{"formula": "monoclinic Rh7Cr3", "sg": "C2/m", "xc": "SevenNet-0 (machine-learned potential)", "remark": "not the ground state", "lowest ω_opt(Γ) (< 0 if imaginary) [cm-1]": 42.88}